We ran HISS on the (010) surface of Sc2BiSbO8 (space group Cmmm) (10.4 Å film) and found that its ionization potential is 9.18 eV.